Crystal & Space group & System & Functional & Result \\
\hline
Al5P4As & Imm2 & -3% uniaxial strain along [100] & PET-MAD-S 1.6 (machine-learned potential) & ΔE vs. the undeformed cell 7.571 meV/atom; uniaxial stress (tension positive) -3.920 GPa \\
hexagonal WS$_2$ & P6$_3$/mmc, no. 194 & (0001) plane strained biaxially by +4.5%, remaining dimensions unchanged & PBE+D3(BJ) & ΔE vs. the undeformed cell 60.90 meV/atom; mean in-plane stress σ$_∥$ (positive = tensile) 11.54 GPa \\
orthorhombic AlB$_2$N$_2$P & Imm2, no. 44 & (001) plane strained biaxially by -3.6%, remaining dimensions unchanged & SevenNet-l3i5 (machine-learned potential) & ΔE vs. the undeformed cell 26.87 meV/atom; mean in-plane stress σ$_∥$ (positive = tensile) -9.463 GPa \\
rutile TiO2 & P42/mnm & -0.5% biaxial strain in the (001) plane & r²SCAN+D3(BJ) & ΔE vs. the undeformed cell 0.634 meV/atom; mean in-plane stress σ$_∥$ (positive = tensile) -2.001 GPa \\